trigonal PbHg2Se2Te (P3m1, no. 156) by PBEsol -> formation energy from the elements -0.19 eV per atom
hexagonal La-Pt-Ga compound La3PtGa5 (P-62m, no. 189) by PBEsol -> formation energy from the elements -0.74 eV per atom
YTiGe (P4/nmm) by PBEsol -> formation energy from the elements -0.76 eV per atom
tetragonal Hf-W-Pt compound Hf2WPt (P4/mmm, no. 123) by r2SCAN -> formation energy from the elements -0.57 eV per atom
monoclinic Mn-Ir compound MnIr2 (C2/m, no. 12) by MACE-MPA-0 (machine-learned potential) (remark: not the ground state) -> formation energy from the elements -0.14 eV per atom
monoclinic Zr3PdSi3 (zirconium palladium silicide) (C2/m, no. 12) by TM (remark: doubtful: it includes the strain energy of another functional's geometry) -> formation energy from the elements -1.06 eV per atom
NaBaCdAs (P4/nmm) by HSE06 -> formation energy from the elements -0.45 eV per atom
Ca3NbAu4 (P4/mmm) by LDA (remark: doubtful: it includes the strain energy of another functional's geometry) -> formation energy from the elements -0.52 eV per atom
rhombohedral Ga2AlB2P5 (R3m, no. 160) by r2SCAN -> formation energy from the elements -0.30 eV per atom
AuAgSn4 (Imma) by PBEsol (remark: doubtful: it relaxed to a cell whose proportions differ from the given one's by over 8%) -> formation energy from the elements -0.07 eV per atom
rhombohedral PbCrF6 (lead chromium fluoride) (R-3m, no. 166) by rSCAN (remark: doubtful: it includes the strain energy of another functional's geometry) -> formation energy from the elements -2.71 eV per atom
Re4S2Te3Se3 (Pm) by LDA (remark: doubtful: it includes the strain energy of another functional's geometry) -> formation energy from the elements -0.20 eV per atom
InAl2N2As (P3m1) by MS1 (remark: doubtful: it includes the strain energy of another functional's geometry) -> formation energy from the elements -0.35 eV per atom
CaMgAu2Si2 (P-3m1) by PET-OMat-S (machine-learned potential) -> formation energy from the elements -0.48 eV per atom
cubic Au-Sn-Pb compound Au2Sn3Pb (Pn-3m, no. 224) by r2SCAN -> formation energy from the elements -0.02 eV per atom
trigonal Hf3TiBi2As2 (hafnium titanium bismuth arsenide) (P-3m1, no. 164), P-3m1 atomic arrangement with 0% mixed pairs by r2SCAN -> formation energy from the elements -0.72 eV per atom
trigonal HfSi2C3 (P3m1, no. 156) by LDA (remark: doubtful: it includes the strain energy of another functional's geometry) -> formation energy from the elements 0.46 eV per atom
tetragonal MgRhCo2C (magnesium rhodium cobalt carbide) (P4/mmm, no. 123) by LDA (remark: doubtful: it includes the strain energy of another functional's geometry) -> formation energy from the elements -0.17 eV per atom
monoclinic TiMnTe4 (titanium manganese telluride) (C2/m, no. 12) by rev-vdW-DF2 -> formation energy from the elements -0.43 eV per atom
hexagonal CsFeI3 (cesium iron iodide) (P63/mmc, no. 194), ferromagnetic order by PBEsol -> formation energy from the elements -0.85 eV per atom
LaAg3Sb2 (P-3m1) by SevenNet-l3i5 (machine-learned potential) -> formation energy from the elements -0.41 eV per atom
hexagonal Ta6CuP2 (tantalum copper phosphide) (P-62m, no. 189) by PET-MAD-S 1.6 (machine-learned potential) -> formation energy from the elements -0.43 eV per atom
Sc2TeS (P4/mmm) by RPA@r²SCAN -> formation energy from the elements -1.49 eV per atom
La2Ru4GeSb3 (P-4m2) by revTPSS (remark: doubtful: it includes the strain energy of another functional's geometry) -> formation energy from the elements -0.54 eV per atom
In6P3AsSb2 (P3m1) by r2SCAN -> formation energy from the elements -0.28 eV per atom
tetragonal Au-Zn compound Au4Zn5 (I4/mmm, no. 139) by r2SCAN -> formation energy from the elements -0.16 eV per atom
tetragonal Ni-Li-Sn compound Ni5Li2Sn (I4/mmm, no. 139) by optB88-vdW (remark: doubtful: it includes the strain energy of another functional's geometry) -> formation energy from the elements -0.05 eV per atom
tetragonal MnFeGe2 (manganese iron germanide) (P4/mmm, no. 123) by PET-OMat-S (machine-learned potential) -> formation energy from the elements 0.03 eV per atom
lithium niobate-type ZnGeO3 by r²SCAN+D3(BJ) (remark: doubtful: it includes the strain energy of another functional's geometry) -> formation energy from the elements -1.73 eV per atom
tetragonal W3S2 (tungsten sulfide) (I4/mmm, no. 139) by HSE06 (remark: doubtful: it includes the strain energy of another functional's geometry) -> formation energy from the elements 0.04 eV per atom
TaSnPtS6 (P3m1) by HSE06 (remark: doubtful: it includes the strain energy of another functional's geometry) -> formation energy from the elements -0.61 eV per atom
orthorhombic Ti-Ga compound Ti3Ga (Cmcm, no. 63) by PET-OMat-S (machine-learned potential) -> formation energy from the elements -0.32 eV per atom